First-principles data

formula, space group, case, functional, remark, result, observed
ordered Mo₀.₅W₀.₅O₃, P4/mmm, (001)-plane biaxial strain: +1%, PBE, -, lattice constant a 5.466 Å; lattice constant c 3.821 Å; density 5.466 g/cm³; mean distance to the nearest neighbour 1.920 Å; shortest distance from O to its first shell of neighbours 1.910 Å; longest distance from O to its first shell of neighbours 1.936 Å, -
MgTiO₃ (magnesium metatitanate), P4mm, P = 15 GPa, PBE+U, -, computed band gap 2.62 eV, MgTiO3 (R-3) at ambient pressure: band gap = 3.7 eV (298 K)
anatase titania, I4₁/amd, (001)-plane biaxial strain: -1.5%, r2SCAN, -, computed band gap 2.69 eV, "unstrained TiO2 (anatase, I41/amd): band gap = 3.2 eV (bulk)"
HfTaSi, Pnma, -, LAK, doubtful: it includes the strain energy of another functional's geometry, energy of formation -0.70 eV per atom, -
MoCrO₃S₃, Pm, -, PET-OMAD-S+D3(BJ) (machine-learned potential), -, shear modulus (Hill average) 5.51 GPa; Young's modulus (Hill average) 14.30 GPa; Poisson's ratio (Hill average) 0.297, -
Mn₂Fe₃Pt₄Ni₃, Amm2, -, PBE, -, lattice constant a 3.699 Å; lattice constant b 16.14 Å; lattice constant c 5.371 Å; density 12.78 g/cm³; mean distance to the nearest neighbour 2.623 Å; shortest distance from Pt to its first shell of neighbours 2.632 Å, -
Ca₂CdSnCl₈, P4mm, P = 1.5 GPa, PBE+D3(BJ), -, volume 25.9 Å³ per atom, -
Ni₅Zn₂Al₃, P4/mmm, (100)-plane biaxial strain: +1%, rev-vdW-DF2, -, density of states within about 0.2 eV of the Fermi level 0.493 states/eV per atom, -
MgFeO₂, P4/mmm, -, r2SCAN, -, net moment 0.81 μB per atom, -
ordered Sn₀.₂₅Si₀.₇₅S₂, C2, sheared by +3.6% between the [010] and [001] axes, PBE, -, mean electron mass 0.61 electron masses, -
LiSrLaZr₃O₉, P3m1, -, PBEsol, -, hole mass (harmonic mean over directions) 1.562 m_e, -
TiSSe, -, sheet, PBE, -, electron affinity 5.67 eV, -